Simulation summary

Task: estimate the PBE0-D3(BJ) on r²SCAN+rVV10 geometries result for the reaction Zr-O + HBr → Zr-Br + H-O of one molecule with one Zr-O bond in Zr2Al2O7 in non-crystalline form (one typical site: 2.11 Å bond, attacked Zr with 7 O neighbors, leaving O with 1 Al and 2 Zr neighbors, angles to the bond 107° and 115°) (remark: the same calculation in r2SCAN+rVV10 missed its lab check on reaction energies; a learned potential made the glass; other bonds change too; the search is unsure in glasses with a metal; the molecule falls apart with no barrier; the attacked bond doesn't fully break).
Answer: E(product) − E(empty glass) − E(free molecule) 2.47 eV

Task: estimate the PBEsol on r²SCAN+rVV10 geometries result for Zr-site co-substituted SrZrO3 perovskite (1 Mg + 1 W, 8-f.u. cell) (stress-free P-1 structure, most stable ordering found, pseudocubic frame with a ≤ b ≤ c) (remark: not checked against measurements).
Answer: average BEC of O along a -2.74 e, mean oxygen dynamical effective charge along the b axis -2.75 e and mean cc component of the Born effective charge tensor of O -2.71 e